Simulation summary

Compound & Case & Functional & Remark & k_t² [%] \\
\hline
Sb-substituted wurtzite AlN (25% cation-site substitution) & zero stress, one Al$_{36}$Sb$_{12}$N$_{48}$ special quasirandom structure (SQS) & DFT-LDA & the same calculation in r2SCAN+rVV10 missed its lab check & 0.1 \\
Zr-doped wurtzite AlN with Zr on 6.25% of cation sites and charge-compensating vacancies on 2.08% of cation sites & (0001) thin film under -2% biaxial strain, one quasirandom Al$_{44}$Zr$_3$N$_{48}$ supercell & r2SCAN+rVV10 & this method missed its lab check & 10.1 \\
Ga-substituted wurtzite AlN (66.7% cation-site substitution) & zero stress, one Ga$_{32}$Al$_{16}$N$_{48}$ special quasirandom structure (SQS) & DFT-LDA & the same calculation in r2SCAN+rVV10 missed its lab check & 2.8 \\
Be-substituted wurtzite ZnO (25% cation-site substitution) & (0001) thin film under -3% biaxial strain, one quasirandom Zn$_{36}$Be$_{12}$O$_{48}$ supercell & r2SCAN meta-GGA & not checked against measurements; functionals disagree widely & 1.0 \\